First-principles data

Crystal	Space group	Method	Remark	Sc$_3$MnRu$_2$–Hf$_3$MnRu$_2$ mixing energy (P4/mmm endmembers as reference) [meV per atom]
Ru$_4$Mn$_2$Sc$_3$Hf$_3$	I4/mmm	vdW-DF2	doubtful: it includes the strain energy of another functional's geometry	2.845